1. orthorhombic HfMnSi<sub>2</sub> in Immm, orthorhombic: DFT-PBE cell volume per atom 14.3 Å³ per atom
2. cubic Mg<sub>4</sub>HfN<sub>4</sub> in P-43m, cubic: DFT-PBEsol cell volume per atom 13.0 Å³ per atom
3. cubic Al<sub>3</sub>GaBi<sub>4</sub> in P-43m, cubic: DFT-PBE cell volume per atom 33.4 Å³ per atom
4. trigonal Sn<sub>2</sub>PtSe<sub>6</sub> in P-3m1, trigonal, +1.2% [11-20] uniaxial strain: PET-MAD-S 1.6+D3(BJ) (machine-learned potential) cell volume per atom 24.4 Å³ per atom
5. TiCoNiSi6 in P3m1, +2% uniaxial strain along [1-100]: DFT-PBEsol cell volume per atom 13.9 Å³ per atom
6. trigonal TaNbC in P3m1, trigonal: DFT-PBEsol cell volume per atom 13.7 Å³ per atom
7. WTi4C5 in R-3m: PET-OMat-S (machine-learned potential) cell volume per atom 10.2 Å³ per atom
8. hexagonal GdZnTl in P6<sub>3</sub>/mmc, hexagonal, +0.8% isotropic strain within the (0001) plane: SevenNet-0 (machine-learned potential) cell volume per atom 24.1 Å³ per atom